| crystal | symmetry | system | method | result |
|---|---|---|---|---|
| tetragonal Si₂CGe | P-4m2 | ε_biaxial = -1%, strain plane (001) in the ordered-cell basis | LDA | density of states N(E) averaged over approximately E_F ± 0.4 eV 0.143 states/eV per atom |
| monoclinic In₂GaN₂As | C2 | O_N (next to 2 Ga and 2 In), 1 in every 10 substituted | r²SCAN | density of states N(E) averaged over approximately E_F ± 0.4 eV 0.083 states/eV per atom |
| CuInAlO4 | R3m | - | BLYP | density of states N(E) averaged over approximately E_F ± 0.4 eV 0.307 states/eV per atom; degree of spin polarisation around E_F -63.75 %; highest spin moment of any atom 0.592 μ_B |
| tetragonal Hf₂TiCN₂ | I4mm | - | PW91 | density of states N(E) averaged over approximately E_F ± 0.4 eV 0.315 states/eV per atom |